DFT results

| Crystal | Symmetry | Case | Method | Result | measured |
|---|---|---|---|---|---|
| CaLaAl2Si2 | C2/m | - | r2SCAN | density of states within about 0.4 eV of the Fermi level 0.412 states/eV per atom | - |
| Rb5LiSOTe | P4mm | - | PBEsol | formation energy -1.1 eV per atom | - |
| RbKPdBr4 | Pmmm | external pressure of 1.5 GPa | r2SCANh | computed band gap 2.3 eV | - |
| rock-salt BaO | - | +1.5% shear, axes [001] and [110] | DD-PBE0 | computed band gap 3.9 eV | unstrained BaO (Fm-3m): band gap 4.2 eV (single crystal) |